DFT results

formula & symmetry & case & functional & V/N [Å3/atom] \\
\hline
tetragonal CaO₆PbSn₂ & P4/mmm & - & HSE & 13.2 \\
tetragonal Fe₇Ir & P4/mmm & - & HSE & 12.7 \\
rhombohedral Ca₃InNi₈ & R3m & under 20 GPa & PET-OMat-S (machine-learned potential) & 13.0 \\
tetragonal CoIr₂Nb & P4/mmm & - & SCAN+rVV10 & 13.5 \\